{"compound": "amorphous Ta2O5", "system": "one triplet O2 molecule, at one cell's lowest site, centred 3.24 Å from the nearest atom of the undisturbed glass, closest contact O to O 2.95 Å, at rest", "method": "r2SCAN+rVV10", "remark": "a learned potential made the glass; the search can miss sites where the gas takes an electron or reacts", "total Bader charge of the molecule [e]": -0.02, "retained fraction of the free molecule's spin moment, m/m_free": 0.99, "internuclear distance of the molecule's bond [Å]": 1.225, "max. glass-atom displacement [Å]": 0.03, "glass strain energy [eV]": 0.00}